Crystal	Case	Functional	Dipole moment [D]
gaseous AlMe(OAc)	name: (acetato)(methyl)aluminium	ωB97M-V without VV10//ωB97X-D3(BJ)	2.31